First-principles data

The reaction Si-CH3 + H2 → Si-H + CH4 of one molecule with one Si-CH3 bond in a-SiCN:H with 39 at.% H (modeled as Si36N22C28H54) (at one 1.87 Å bond picked for a low transition state, with the attacked Si bonded to 2 N and 2 C, and the leaving C to 3 H and 1 Si at angles of 109°, 110° and 114° to the bond) was studied in transition-state theory on r²SCAN+rVV10 (remark: not checked against measurements; the glass is a bond-switching model; other bonds change too; no tunnelling or back reaction), where its pre-exponential factor including the ZPE term at 900 °C (log10 of the value in s⁻¹) equals 9.9.
Within B2GP-PLYP-D3(BJ)//ωB97X-D3(BJ), the gas-phase dissociative ionization e⁻ + ZnEtBr → ZnBr + C2H5⁺ + 2 e⁻ (remark: not checked against measurements) is found to have a thermochemical threshold Eth(0 K) of 10.92 eV.
The reaction SiHCl3(g) → SiCl3* + H* (dissociative adsorption) at the two atoms of one dimer (bare Si and bare Si) on otherwise H-covered Si(001) with a (2×1) reconstruction (2.36 nm² cell) was studied in RPBE//r²SCAN+rVV10 (remark: not checked against measurements), where its binding energy before reaction (negative if bound) equals 0.15 eV and its energy of the product relative to the separated reactants equals -1.58 eV.
An O atom (bonded to 2 Ga and 1 Zn; to 1 In, 2 Ga and 1 Zn without the defect; 3.99 Å from the defect) at interstitial H (charge +1; as a hydroxyl; nearest metals Ga at 2.2 Å, Ga at 2.5 Å, Ga at 2.7 Å, In at 2.8 Å and Ga at 3.3 Å) in amorphous indium gallium zinc oxide with an atomic ratio of In:Ga:Zn = 2:2:1 was studied in LAK on r²SCAN geometries (remark: such values missed their lab check; a learned potential made the glass), where its ¹⁷O quadrupolar coupling constant C_Q equals -4.40 MHz.
Within rev-vdW-DF2, subsurface interstitial H under the Ni-terminated δ-Ni2Si(100) surface (axes b < a < c, 1.9 H atoms/nm², most stable site 2.15 to 4.3 Å deep) is found to have a H height above the topmost atoms of the clean surface of -3.90 Å, a minimum H–Ni interatomic distance of 1.65 Å, a minimum H–Si interatomic distance of 1.93 Å and a partial charge on H from Bader analysis of -0.18 e.
the reaction Co(CH2CHCH2)* → Co* + CH2CHCH2* on Co/Si-terminated CoSi(100) precovered with 8.5 SiCl per nm² (1.17 nm² cell) was studied in RPBE//rev-vdW-DF2 (remark: the search may have missed a lower arrangement of the layer; a lower path may have been missed; no saddle, and the path may rise further), where its maximum energy along the proposed reaction path, relative to the adsorbed reactant equals 0.42 eV.
a parallel bilayer of InSe sliding from AbbA BccB to AbbA CaaC stacking (under a vertical pressure of 0.5 GPa, sites lettered from the bottom, anions in capitals) was studied in HSE06-D3(BJ) on r²SCAN+rVV10 geometries (remark: not checked against measurements), where its change in the electrostatic potential step (top vacuum minus bottom vacuum) equals 1.3 mV and its reversible 2D polarisation P⊥ (half the absolute change in perpendicular dipole moment per unit area) equals 0.006 pC/m.
a single Mo adatom on W(110) with 0.25 ML Pt substituted into the top layer was studied in r²SCAN+rVV10 (remark: the added element's arrangement is assumed), where its nearest-neighbor W distance at the lowest-energy site equals 2.43 Å, its vertical distance above the outermost atom of the clean surface, at the minimum-energy site equals 1.66 Å, its Bader charge at the preferred adsorption site equals 0.12 e and its absolute Hirshfeld spin moment of the adatom at its most stable site equals 0.00 μ_B.
Within HSE06 on r²SCAN geometries, an O atom (bonded to 3 In; 2.95 Å from the defect) at an O vacancy holding one H (charge +1; as H on metal; the missing O was bonded to 3 In; nearest metals In at 2.0 Å, In at 2.1 Å, In at 2.8 Å, In at 3.3 Å and In at 3.7 Å) in amorphous In-Zn mixed oxide with a molar In-to-Zn ratio of 2:1 (remark: such values missed their lab check; a learned potential made the glass) is found to have a ¹⁷O quadrupolar coupling constant C_Q of -5.93 MHz.
Within r²SCAN, H_i diffusion in orthorhombic iridium monosilicide (space group No. 62) (at the highest saddle for diffusion along [010], H next to 2 Ir and 1 Si) is found to have a q_Bader(H) of -0.22 e and a Bader atomic volume of hydrogen of 3.3 Å3.
A C atom (in C5H5Ru; bonded to H, 2 C and Ru; one of 5 alike) of the adsorbed product of the step O-H* + RuCp2 → O-Ru(C5H5)* + CpH on hydroxylated m-HfO2(-111) with terminal and bridging OH coverages of 2.3 and 2.3 nm⁻² (coverage 0.76 per nm²) was studied in r²SCAN ΔSCF on r²SCAN+rVV10 geometries (remark: its lab check passed, but had no case like this; the product may have lower forms), where its C 1s BE (vs. E_vac of the adsorbate-free surface, one-point calibration to experiment) equals 290.00 eV.
water attack on cluster-modeled SiGe (Si(SiH3)2(OH)-GeH3) with Si-Ge bond rupture in aqueous solution (3 further explicit waters, in pure water, direct path with no adduct) was studied in r²SCAN-D4/SMD//B3LYP-D4 (remark: this method missed its lab check), where its Gibbs free energy of the reactant complex relative to the separated reactants at 25 °C equals 7.2 kJ mol⁻¹, its relative Gibbs energy ΔG of the intermediate (bond cleaved, incoming group bound to the central atom, 25 °C, separated reactants as zero) equals 65.7 kJ mol⁻¹ and its Gibbs energy ΔG of the post-reactive complex relative to the reactants at infinite separation (25 °C) equals -56.8 kJ mol⁻¹.
A surface N atom (bonded to 2 Si, and to Hf of the adsorbate; 0.2 Å below the adsorbate-free surface's top heavy atom; one of 3 alike) beside intact adsorbed Hf(NMe2)4 on adsorbate-free β-Si3N4(0001) (coverage 0.67 per nm²) was studied in PBEsol ΔSCF on r²SCAN+rVV10 geometries (remark: its lab check passed, but had no case like this; the surface is metastable, as it has a lower form; partly dissociated, with a bond stretched by over 18%), where its N 1s BE (vs. E_vac of the adsorbate-free surface, one-point calibration to experiment) equals 402.20 eV and its N 1s relative binding energy (substrate line set to zero) equals -0.61 eV.
Within ωB97M-V/SMD//B3LYP-D4, HF2⁻-mediated Al–O bond scission in the Al2O3 model cluster Al(OH)F(H2O)-OAl(OH)2(H2O) in water (3 further explicit waters, etchant at 1 mol/L, a path on which the metal first binds the new group) (remark: this method missed its lab check; includes the metal's uptake of water; the metal may hold too few waters; forms with a further bridge, which can be much lower, were left out) is found to have an electronic energy of the post-reactive complex measured from the reactants at infinite separation of -149.4 kJ mol⁻¹.
the reaction SiFN(CH3)2* → N(CH3)2* + SiF* on Si-terminated tetragonal WSi2(112) was studied in rev-vdW-DF2 (remark: not checked against measurements; the surface itself rearranges), where its reaction energy relative to isolated adsorbed species, without coadsorbate interactions equals 0.04 eV.
TiCl4 adsorbed on TiN(111), with a full layer of O in the places of the next N (coverage 1.08 per nm², intact) was studied in r²SCAN+rVV10 in VASP (remark: not checked against measurements; an idealized termination), where its adsorption energy (negative if bound) equals -0.46 eV.
Within r²SCAN, rhenium interstitial in amorphous Ti42C17N41 (relaxed from the largest voids, mean over sites) (remark: not checked against measurements; a learned potential made the glass) is found to have a formation energy with μ_Re = E(bulk Re) of 1.26 eV.
S_O in B1 magnesium monoxide (in its lowest form at each charge) was studied in r²SCAN (remark: not checked against measurements), where its minimum principal component of the elastic dipole tensor, charge state +2, Fermi level at the valence band maximum (positive for expansion) equals 12.2 eV, its P2 (principal elastic dipole components ordered P1 ≤ P2 ≤ P3, positive = expansive), q = +2, EF = E_VBM equals 21.3 eV and its most positive principal value of the elastic dipole tensor for charge state +2, Fermi level pinned at the VBM (positive for an expansive defect) equals 33.4 eV.
A vacancy of O in HfSiO4 (space group I41/amd) (charge +1, spin 1/2, about Cs symmetry, nucleus: Si with 3 O at 1.61 Å, with the most spin) was studied in DD-PBE0 on HSE06 geometries (remark: this charge is never the stable one), where its local spin population from Voronoi analysis equals 0.534 electrons.
Cr_Ga in cubic gallium monoarsenide (net spin 2 μB at charge +1 and 3 μB at charge 0) was studied in DD-r²SCAN (remark: may be a broken-symmetry spin state; from an extrapolated curve; such barriers missed their lab check, and real ones can be far lower), where its classical thermal barrier for electron capture from the 1D configuration-coordinate model, starting charge state +1 equals 1.71 eV.
the gas-phase reaction MoMeF5 → MoF5 + Me was studied in PBE0-D3(BJ), where its BDE_298 equals 106.5 kJ mol⁻¹ and its reaction entropy at 298 K and 1 bar equals 178 J/(mol K).
Within r²SCAN-D4//ωB97X-D3(BJ), the gas-phase dissociative ionization e⁻ + InH3(NMe3) → InH3 + NMe3⁺ + 2 e⁻ (remark: not checked against measurements) is found to have a thermochemical threshold Eth(0 K) of 8.40 eV.
Within r²SCAN+rVV10//rev-vdW-DF2, the reaction H2* → 2 H* on Mo(110) precovered with 3.6 Br per nm² (1.12 nm² cell) (remark: not checked against measurements) is found to have a reaction energy relative to isolated adsorbed species, without coadsorbate interactions of -1.14 eV.
the gas-phase reaction Mo2O4Cl4 → 2 MoO2Cl2 was studied in RPBE//PBE0-D3(BJ) (remark: not checked against measurements), where its ΔH_diss at 298 K equals -19.4 kJ mol⁻¹.
cubic LiRhIn2 (space group No. 225) (r2SCAN structure) was studied in PBEsol + Boltzmann transport with a constant mean free path (remark: not checked against measurements), where its transverse Lorentz-force magnetoresistance Δρ/ρ (mean over three axes, B × MFP = 100 T nm) equals 0.56 %, its transverse Lorentz-force magnetoresistance Δρ/ρ (mean over three axes, B × MFP = 1000 T nm) equals 16 %, its orbital LMR at B × MFP = 100 T nm (mean of three axes) equals 0.28 % and its orbital LMR at B × MFP = 1000 T nm (mean of three axes) equals 10 %.
an isolated pair of neutral Ge and Br atoms (lowest electronic state found, classical scattering by the repulsive part of the potential, Br striking Ge at rest, by laboratory energy) was studied in scalar-relativistic r²SCAN (remark: not checked against measurements), where its nuclear stopping cross section at 210 eV equals 427 eV Å², its nuclear stopping cross section at 630 eV equals 785 eV Å², its nuclear stopping cross section at 2100 eV equals 1460 eV Å² and its nuclear stopping cross section at 6300 eV equals 2270 eV Å².
Within ωB97M-V//PBE0-D3(BJ) in PySCF, the gas-phase reaction Mg(SiH3)Cl → MgCl + SiH3 (remark: not checked against measurements) is found to have a BDE_298 of 255.7 kJ mol⁻¹.
Vanadium substituting for La in A-lanthanum sesquioxide (in its lowest form at each charge) was studied in r²SCAN (remark: not checked against measurements), where its relaxation volume ΔV_rel of the 0 charge state equals -4.3 Å3.
Within B3LYP-D4/C-PCM with 12 explicit outer waters, aqueous [FeCl(OH)(H2O)4]⁺ (octahedral, sextet) is found to have an average bond distance r(Fe–Cl) of 2.325 Å, a mean iron–oxygen distance for coordinated OH⁻ of 1.895 Å, a mean iron–oxygen distance for inner-sphere water ligands of 2.123 Å, a hydrogen-bond number NHB (donor: solute, acceptor: outer waters) of 9 and a number of HOH···solute hydrogen bonds from the outer waters of 3.
Within HSE06 + transition-state theory with a kT/h prefactor, a regular Hf-O bond near the interface of amorphous HfO2 on amorphous InGaZnO4 (2.3 Å into the amorphous HfO2 from interface 1, total charge 0, reaction: Hf-O + H2 → Hf-H + H-O) (remark: one path at one site in one model; not checked against measurements) is found to have a log10 kf (kf in s⁻¹, ZPE-corrected) at 125 °C of 9.3, a log10 kf (kf in s⁻¹, ZPE-corrected) at 400 °C of 11.0, a common logarithm of the zero-point-corrected back-reaction rate in s⁻¹ at 125 °C of 8.8 and a common logarithm of the zero-point-corrected back-reaction rate in s⁻¹ at 400 °C of 10.7.
Within r²SCAN, interstitial Cl in amorphous In-Ga-Zn-O with an In:Ga:Zn atomic ratio of 2:3:1 (charge -1, as a chloride ion, with Cl bonded to In at 2.62 Å, Ga at 2.66 Å, In at 2.69 Å, In at 2.72 Å) (remark: a learned potential made the glass) is found to have a harmonic frequency of the defect's highest localized mode with the host clamped of 252 cm^-1 and a q_Bader of that Cl of -0.68 e.
Within DLPNO-CCSD(T)/CBS//B3LYP-D4 plus ωB97M-V/SMD solvation, the aqueous reaction HF + SiF(OH)(OSiH3)2 → SiH3(OH) + SiF2(OH)(OSiH3) (undissociated molecules at 1 mol/L in pure water, no explicit solvent) (remark: checked against only a few measurements; the continuum hydrates HF too weakly) is found to have a ΔG of reaction (25 °C) of -21.5 kJ mol⁻¹.